P<sub>2</sub>S<sub>2</sub>Sc<sub>2</sub>TlZr (space group #194) | r2SCAN | ΔE<sub>f</sub>: -1.6 eV atom⁻¹
MgScAlSe4 (space group Pnma) | r2SCAN | ΔE<sub>f</sub>: -1.5 eV atom⁻¹